First-principles data

Formula  Space group  Theory  Result
ScZn2Al2  I4/mmm  r2SCAN meta-GGA  interband ε2 (3 eV) 22; interband ε2 (5 eV) 8.1
Al4 Au1 Pd3 Sr2  P-4m2  r2SCAN meta-GGA  interband ε2 (0.5 eV) 110; interband ε2 (0.75 eV) 59; interband ε2 (1 eV) 34; interband ε2 (1.25 eV) 24; interband ε2 (1.5 eV) 18; interband ε2 (2 eV) 11
Ga2 La1 Pd5 Y1  P4/mmm  r2SCAN meta-GGA  interband ε2 (0.5 eV) 62; interband ε2 (0.75 eV) 37; interband ε2 (1 eV) 25; interband ε2 (1.25 eV) 21; interband ε2 (1.5 eV) 21; interband ε2 (2 eV) 20
Cu1 La2 Zn1  P4/mmm  r2SCAN meta-GGA  interband ε2 (3 eV) 7.8; interband ε2 (5 eV) 7.2
Cu1 Ni1 Sn4 Sr2  Amm2  r2SCAN meta-GGA  interband ε2 (0.5 eV) 59; interband ε2 (0.75 eV) 28; interband ε2 (1 eV) 20; interband ε2 (1.25 eV) 16; interband ε2 (1.5 eV) 14; interband ε2 (2 eV) 13
Ni1 Rh2 Ti2  Cmc2_1  r2SCAN meta-GGA  interband ε2 (3 eV) 25; interband ε2 (5 eV) 10
PuNi3-type NdIr3  -  r2SCAN meta-GGA  interband ε2 (3 eV) 19; interband ε2 (5 eV) 8.3
N2 Sc2 Zr1  R-3m  r2SCAN meta-GGA  interband ε2 (3 eV) 6.1; interband ε2 (5 eV) 5.0
MoGeSi  P4/nmm  r2SCAN meta-GGA  interband ε2 (3 eV) 28; interband ε2 (5 eV) 18
La3 Pt1  Pnma  r2SCAN meta-GGA  interband ε2 (0.5 eV) 102; interband ε2 (0.75 eV) 70; interband ε2 (1 eV) 51; interband ε2 (1.25 eV) 40; interband ε2 (1.5 eV) 30; interband ε2 (2 eV) 17
Au1 Ni1 Zn1  Cm  r2SCAN meta-GGA  interband ε2 (0.5 eV) 38; interband ε2 (0.75 eV) 36; interband ε2 (1 eV) 34; interband ε2 (1.25 eV) 28; interband ε2 (1.5 eV) 22; interband ε2 (2 eV) 18
Cu4 Pd1 Zn4  I4/mmm  r2SCAN meta-GGA  interband ε2 (3 eV) 10; interband ε2 (5 eV) 6.1